With PBEsol+D3, we obtain for AsOF in Cc ((100) biaxial strain, ε = +3%) a hole mass (harmonic mean over directions) of 1.652 m_e.